Crystal	Symmetry	Theory	Shear modulus [GPa]	Young's modulus [GPa]	Poisson ratio	Density [g/cm³]	Hydrostatic bulk modulus [GPa]	Universal anisotropy index
ScRhIrZn	Pmmm	r2SCAN	74.0	196	0.32	11.4	184	0.39
BaNd2PtO5	P4/mbm	r2SCAN	57.8	152	0.31	8.53	137	0.28